Calculated properties

pristine hexagonal-phase La$_{2}$O$_{3}$(0001) slab after HCl adsorption at 11.6 per nm², in-plane supercell area: 1.20 nm2 / r2SCAN+rVV10 (remark: a rebuilt layer, which a real surface needn't reach) / mean Bader charge before the modification (surface La bonded to 2 Cl of the added atoms) 2.08 e / mean Bader charge after the modification (surface La bonded to 2 Cl of the added atoms) 2.07 e / mean length of the intact back bonds to O before the modification (surface La bonded to 2 Cl of the added atoms) 2.447 Å / mean length of the intact back bonds to O after the modification (surface La bonded to 2 Cl of the added atoms) 2.372 Å